Computed values

| formula | symmetry | theory | result |
|---|---|---|---|
| Pt3Sn2Sb | Cmcm, no. 63 | r2SCAN | shortest Pt–Sb distance 2.73 angstrom; nearest-neighbour Pt–Pt distance 2.74 angstrom; shortest Pt–Sn distance 2.75 angstrom |
| NaTl3(SeO3)2 | P-3m1, no. 164 | r2SCAN | shortest Se–O distance 1.70 angstrom; shortest Na–O distance 2.43 angstrom; shortest Tl–O distance 2.89 angstrom |
| kingstonite (Rh3S4) | C2/m, no. 12 | r2SCAN | shortest Rh–S distance 2.26 angstrom; nearest-neighbour S–S distance 2.26 angstrom |
| Cu2MnTeO6 | R3, no. 146 | r2SCAN+U | shortest Te–O distance 1.93 angstrom; shortest Cu–O distance 2.02 angstrom; shortest Mn–O distance 2.09 angstrom |
| KAgSO4 | P6_3, no. 173 | r2SCAN | shortest S–O distance 1.47 angstrom; shortest Ag–O distance 2.32 angstrom; shortest K–O distance 2.82 angstrom |
| TaS2 | Fmm2 | r2SCAN+rVV10 | shortest Ta–S distance 2.47 angstrom |
| C12H18Cl2N2PdS | P-1 | r2SCAN+rVV10 | shortest H–C distance 1.08 angstrom; shortest N–C distance 1.32 angstrom; shortest C–S distance 1.81 angstrom; shortest N–Pd distance 2.11 angstrom; shortest Pd–Cl distance 2.31 angstrom |
| InZr5S8 | C2/m, no. 12 | r2SCAN | shortest Zr–S distance 2.55 angstrom; shortest In–S distance 3.51 angstrom |